Computed values

Q: What does RPBE on rescaled r²SCAN geometries give for S at a vacancy trap on the Al sublattice of Ti-Al compound TiAl$_3$ (I4/mmm) (energetically preferred site on the aluminum sublattice, sulfur adjacent to 4 Ti and 8 Al) (remark: not checked against measurements)?
A: The binding energy of interstitial S to the vacancy (positive if they attract, without zero-point energy) is 4.16 eV and the binding energy of interstitial S to the vacancy (positive if they attract, with zero-point energy from r2SCAN) is 4.19 eV.

Task: estimate the r²SCAN+rVV10 result for Sc,W-codoped polar orthorhombic ZrO$_2$ (Pca2₁) with 12.5% Sc and 6.25% W on the cation sites (no applied stress, random alloy modelled by one Zr$_{26}$Sc$_4$W$_2$O$_{64}$ SQS, single-domain, axis convention: 1 the longest axis, 3 parallel to P on the fluorite-referenced branch) (remark: not checked against measurements).
Answer: piezoelectric constant e33 -1.90 C/m², piezoelectric constant e31 -2.38 C/m², piezoelectric constant e32 -2.14 C/m², piezoelectric constant e15 -0.41 C/m² and piezoelectric constant e24 0.64 C/m²

Task: estimate the DFT (PBEsol) result for a single hafnium adatom at an A-type step, with its square microfacet, on Ti(0001) (remark: the same calculation in r2SCAN+rVV10 missed its lab check on barriers; the program warned about an electronic state).
Answer: hopping barrier along the step's foot 0.415 eV, barrier for descending the step by a hop, from its upper edge 1.636 eV and barrier for descending the step by exchange, from its upper edge 0.514 eV

Task: estimate the r²SCAN+rVV10 result for a free-standing (001) nanosheet of β-Ga$_2$O$_3$ (C2/m) containing 6 layers of cations (each face with 2 O swapped for NH per 37 Å² cell, 2 × 1 lateral supercell, indexing cell 12.2 × 3.0 × 5.8 Å) (remark: not checked against measurements; sensitive to the arrangement of H; the k-mesh can miss a band edge).
Answer: ionisation energy (mean of both faces) 6.73 eV and calculated band gap (counting any surface states) 2.67 eV

Task: estimate the r²SCAN + T-matrix and Boltzmann transport result for Al$_{i}$ in zinc indium gallium oxide (ZnInGaO$_4$) (R3m) (ordered structure, charge state +3, phonon-carrier scattering neglected, defect concentration 1×10²⁰ cm⁻³, directionally averaged) (remark: this method missed its lab check on dopants that give free carriers; the defect's scattering is probably a little low; the real, disordered material conducts heat much less well).
Answer: lattice thermal conductivity at 300 K (with only the defect's force-constant change, as if it had no mass) 14.8 W/(m K)

Task: estimate the RPBE//r²SCAN+rVV10 result for the reaction Hf(SCH3)3* + F* → Hf vacancy + HfF(SCH3)3(g) at a top Hf atom (originally bonded to 6 F; already out on the surface, 6.3 Å from its lattice site) on fluorinated monoclinic HfO2(-111), with 18.3 F per nm² (in a rebuilt form of the surface, 1.31 nm² cell) (remark: not checked against measurements; includes a rearrangement of the surface; the surface has many rebuilt forms, and lower ones may exist; the surface is metastable, as it has a lower form).
Answer: desorption energy of the etch product 0.37 eV

Task: estimate the r2SCAN meta-GGA result for Mo diffusion via vacancies in titanium silicide (TiSi) (Pnma) (Ti-site substitution plus Ti vacancy, b < c < a cell convention).
Answer: Bader charge of Mo (at the transition state) 0.03 e, magnetic moment of Mo (at the transition state) 0 μB, relaxation volume (at the transition state) 5.2 Å³, shortest Mo-Si distance (at the transition state) 2.34 Å and shortest Mo-Ti distance (at the transition state) 2.62 Å

Q: What does ωB97M-V//ωB97X-D3(BJ) give for the gas-phase ion-pair formation e⁻ + AsCl2(OiPr) → AsCl(OiPr)⁺ + Cl⁻ + e⁻ (remark: not checked against measurements)?
A: The thermochemical threshold energy at 0 K is 7.32 eV.

Q: What does r²SCAN with semicore states give for a Zn atom (bonded to 5 O at 1.98 to 2.21 Å) in In-Zn-O in the amorphous phase (In:Zn at. ratio 2:1) (defect-free, melt-quenched sample 3) (remark: such values missed their lab check; a learned potential made the glass)?
A: The quadrupole coupling C_Q of ⁶⁷Zn is -12.5 MHz.

Task: estimate the LC-ωPBE-D3(BJ)/SMD//B3LYP-D4 result for the cleavage of the Si–Si bond in the Si cluster model Si(SiH$_3$)F$_2$-SiH$_3$ by aqueous F⁻ (etchant at 1 mol/L, no additional explicit waters, associative path) (remark: this method missed its lab check; no saddle was found, so a constrained structure stands in for it; with so few waters the separated reactants lie too high, so the etchant seems too reactive).
Answer: Gibbs energy of the first transition state relative to the separated reactants (Si-F forms, 25 °C) 20.7 kJ/mol and Gibbs energy of the second transition state relative to the separated reactants (Si-Si breaks, 25 °C) 4.2 kJ/mol

Task: estimate the HISS + transition-state theory with r²SCAN prefactors result for hydrogen interstitial (H_i) in a-In-Sn-Zn-O with In:Sn:Zn = 3:1:2 (average over samples) (remark: a learned potential made the glass; the activation energy is too high, to judge by measurements on In-Ga-Zn oxides).
Answer: log10 of the defect's diffusivity in cm²/s (at 100 °C, Fermi level at the conduction band minimum, with trapping at charge -1) -17.3, log10 of the defect's diffusivity in cm²/s (at 200 °C, Fermi level at the conduction band minimum, with trapping at charge -1) -14.0, log10 of the defect's diffusivity in cm²/s (at 300 °C, Fermi level at the conduction band minimum, with trapping at charge -1) -11.9 and log10 of the defect's diffusivity in cm²/s (at 400 °C, Fermi level at the conduction band minimum, with trapping at charge -1) -10.4

Q: What does ωB97M-V//ωB97X-D3(BJ) give for the gas-phase dissociative ionization e⁻ + Cu(nacnac)(OH2) → Cu(nacnac)⁺ + H2O + 2 e⁻ (nacnac: N,N'-dimethyl-2,4-pentanediiminato) (remark: not checked against measurements)?
A: The thermochemical threshold energy at 0 K is 6.97 eV.

Q: What does optB88-vdW//rev-vdW-DF2 give for the reaction CpH* → (Cp)* + H* on Al-terminated D023-ZrAl3(110) (remark: not checked against measurements)?
A: The reaction energy (each species adsorbed separately) is -0.19 eV.

Q: What does r2SCAN meta-GGA give for Ni on Si's site in zinc-blende SiGe (F-43m) (an ordered alloy, in its lowest form at each charge) (remark: not checked against measurements)?
A: The relaxation volume (charge +1, Fermi level at the valence band top) is -4.5 Å³, the relaxation volume (charge +1, Fermi level at the conduction band bottom) is -7.3 Å³, the slope of the formation energy with tensile biaxial strain in the (001) plane (charge +1, Fermi level at the valence band top, minimum over orientations) is -5 meV/%, the slope of the formation energy with tensile biaxial strain in the (001) plane (charge +1, Fermi level at the valence band top, maximum over orientations) is 102 meV/%, the slope of the formation energy with tensile strain under uniaxial stress along [110] (charge +1, Fermi level at the valence band top, minimum over orientations) is -3 meV/% and the slope of the formation energy with tensile strain under uniaxial stress along [110] (charge +1, Fermi level at the valence band top, maximum over orientations) is 49 meV/%.

Q: What does HSE06 hybrid DFT give for the C-for-Si substitution in the near-interface region of the SiO$_2$/4H-SiC(1$\bar{1}$00) stack (0.3 Å into 4H-SiC from interface 2, site bonded to 3 C + 1 O) (remark: one site in one model; a metastable level; includes a wider rearrangement of the stack; this method missed its lab check)?
A: The transition level above valence band of 4H-SiC (+2/+1) is 0.95 eV, the transition level below conduction band of 4H-SiC (+2/+1) is 2.19 eV, the transition level above valence band of amorphous SiO2 (+2/+1) is 3.44 eV and the transition level below conduction band of amorphous SiO2 (+2/+1) is 4.03 eV.

Q: What does HSE06 hybrid DFT give for the Ga$_{Si}$–Mg$_{Si}$ complex in alpha-quartz SiO$_2$ (charge 0, spin 1/2, about C1 symmetry, nucleus: Si with 4 O at 1.60 to 1.62 Å, 3.58 Å from the atom with the most spin) (remark: the isotropic part lacks core polarization)?
A: The principal ²⁹Si hyperfine value (smallest in size) is -0.35 MHz, the principal ²⁹Si hyperfine value (middle in size) is 0.52 MHz and the principal ²⁹Si hyperfine value (largest in size) is 0.60 MHz.

Task: estimate the PBEsol ΔSCF on r²SCAN+rVV10 geometries result for a surface Al atom (bonded to 3 N, and to C of the adsorbate; 0.2 Å above the adsorbate-free surface's top heavy atom) beside reacted GaEt3 (split into C4H10Ga (on Al and N) and C2H5 (on Al)) on clean AlN(10$\bar{1}$0) surface (adsorption density 1.08 nm⁻²) (remark: its lab check passed, but had no case like this; its calibration, in a metal, may not carry over; other products may be lower).
Answer: core-level Al 2p3/2 binding energy (from the vacuum level of the adsorbate-free surface, calibrated to one measured line) 76.89 eV

Q: What does LAK on r²SCAN geometries give for an O atom (bonded to 3 In and 1 Zn; 3.12 Å from the defect) at an O vacancy (charge +2; the missing O was bonded to 2 In and 2 Zn; nearest metals In at 2.4 Å, In at 2.5 Å, Zn at 2.5 Å, Zn at 2.9 Å and Zn at 2.9 Å) in In-Zn-O in the amorphous phase (In:Zn at. ratio 1:3) (remark: such values missed their lab check; a learned potential made the glass)?
A: The quadrupole coupling C_Q of ¹⁷O is -4.38 MHz.

Task: estimate the r²SCAN with HSE06 band edges result for Zn$_{i}$ in ordered Ga$_{0.75}$Al$_{0.25}$P (P$\bar{4}$3m) (alloy with ordered site occupancies, growth conditions best suited to forming the defect, μ_Zn − μ_Zn(elemental) = 0 eV) (remark: a lower state may be missing; the guest may have taken a host atom's site; not checked against measurements).
Answer: formation energy with Fermi level at valence band top (charge 0) 2.87 eV

Q: What does r²SCAN+rVV10 give for an F atom (in C5HF6O2; bonded to C; one of 5 alike) of reacted hexafluoroacetylacetone (enol) (split into C5HF6O2 (on Y) and H (on O)) on bare bixbyite Y2O3(111) (coverage 0.52 per nm²) (remark: other products may be lower)?
A: The bond length F-C is 1.33 Å and the height above the adsorbate-free surface's top heavy atom is 3.7 Å.

Task: estimate the DD-RSH-CAM result for Mn$_{Ba}$ in tetragonal BaTiO$_3$ (P4mm) (remark: the perfect host is probably unstable at 0 K).
Answer: distance from the Mn atom to its nearest neighbour, O (charge -1) 2.13 Å and displacement of the Mn atom from the lattice site (charge -1) 0.91 Å

Q: What does PBE0-D3(BJ)//ωB97X-D3(BJ) give for the reactant complex of the gas-phase protolysis Ti(CH3O)2I2 + CH3OH → Ti(CH3O)3I + HI (singlet) (remark: not checked against measurements)?
A: The enthalpy at 298 K relative to the separated reactants is -52.8 kJ/mol.

Task: estimate the HSE06 hybrid DFT result for the Mg$_{Al}$–Cu$_{i}$ complex in corundum (Al$_2$O$_3$) (charge +1, spin 1/2, about C1 symmetry, nucleus: O with 4 Al at 1.91 to 2.11 Å and 1 Cu at 1.96 Å, 1.96 Å from the atom with the most spin).
Answer: net p spin on the atom (in its PAW sphere) 0.058 electrons

Task: estimate the TASK on r²SCAN geometries result for cubic BN (F-43m) with Be on 6.25% of the B sites (5.3×10²¹ cm⁻³) (periodic array of neutral dopants, at the undoped r2SCAN lattice, no spin-orbit coupling) (remark: the same calculation in HSE06 missed its lab check).
Answer: calculated change in the band gap (undoped host with as many holes in jellium) 0.115 eV, optical effective mass (undoped host with as many holes in jellium) 0.729 m_e and unscreened plasma energy (undoped host with as many holes in jellium) 3.17 eV

Task: estimate the rev-vdW-DF2 result for the conversion of adsorbed RuH$_2$ and adsorbed hydrogen into adsorbed RuH and adsorbed H$_2$ on Al/Ru-terminated RuAl(110) (remark: this method missed its lab check; probably too high; only an estimate, as no saddle converged).
Answer: activation barrier from the separately adsorbed reactants 1.55 eV

Q: What does r²SCAN+rVV10 give for a neutral O atom on As's site in clean GaAs(110) (1.35 nm² cell)?
A: The mean length of the O atom's bonds to the host (in the sixth atomic layer) is 2.00 Å.

Q: What does RPBE-D3//r²SCAN+rVV10 give for Ru(EtCp)2 adsorbed on aminated monoclinic HfO2(001), with 3.8 bridging NH2 and 3.8 bridging OH per nm² (molecular adsorbate, areal density 0.95 nm⁻²) (remark: not checked against measurements; the surface is metastable, as it has a lower form)?
A: The adsorption energy (negative if bound) is -1.01 eV.

Q: What does HSE06 on r²SCAN geometries give for AlP (space group F-43m) doped with C to 1.5×10²¹ cm⁻³ (6.25% substitution of P) (periodic dopants in charge state q = 0, undoped lattice parameters from r2SCAN, w/o SOC) (remark: not checked against measurements)?
A: The shift of the valence band edge on doping (aligned at the host's cores) is 0.175 eV, the spectral weight kept by the valence band edge is 98 %, the share of the valence band edge on C is 4.0 %, the shift of the conduction band edge on doping (aligned at the host's cores) is 0.116 eV, the spectral weight kept by the conduction band edge is 98 % and the share of the conduction band edge on C is 1.9 %.

Q: What does one-shot HSE06 on r²SCAN+rVV10 orbitals and geometries give for an isolated GaN(0001) slab of 3 cation planes built from the P6_3mc wurtzite phase ((2×2) surface cell, OH⁻ on the positive face and H⁺ on the negative face, 3 of each added per 35 Å²) (remark: this method missed its lab check; sensitive to the arrangement of H; the k-mesh can miss a band edge)?
A: The ionisation energy (from the bulk band edge, polarization's positive face) is 5.50 eV.

Task: estimate the PBE0-D3(BJ) on r²SCAN+rVV10 geometries result for one N2 molecule in amorphous GeS$_2$ network (remark: not checked against measurements; a learned potential made the glass).
Answer: solution energy at the lowest site (from the free gas, negative if bound, median over 5 cells) -0.22 eV

Q: What does harmonic transition-state theory on r²SCAN+rVV10//rev-vdW-DF2 give for the reaction NiCp(NO)* → Ni(NO)* + (Cp)* on Ni/Si-terminated NiSi(111) precovered with 7.8 Ni per nm² (surface cell area 1.16 nm²) (remark: the same calculation in rev-vdW-DF2 missed its lab check on clean surfaces' barriers; may be too fast, as any rise to the separated fragments isn't counted)?
A: The log10 of the forward rate constant in s⁻¹ (200 °C) is 6.6, the log10 of the forward rate constant in s⁻¹ (300 °C) is 7.7, the log10 of the forward rate constant in s⁻¹ (400 °C) is 8.5 and the log10 of the reaction probability per collision from the gas (300 °C) is 0.0.

Q: What does RPBE//r²SCAN+rVV10 give for the reaction Sc(OiPr)* + 2 F* → Sc vacancy + ScF2(OiPr)(g) at a top Sc atom (originally bonded to 5 F) on ScF$_3$(100) at its fivefold site (1.62 nm² surface cell) (remark: not checked against measurements; includes a rearrangement of the surface; the vacancy's form may be peculiar to r2SCAN+rVV10)?
A: The desorption energy of the etch product is 4.23 eV.